First-principles data

| Formula | Symmetry | Theory | net magnetic moment μ [μB/atom] |
|---|---|---|---|
| Cu2In3Ga | P-4m2 | PBEsol | 0.00 |
| Rb2WO3(SeO3) | Pnma | HSE06 | 0.00 |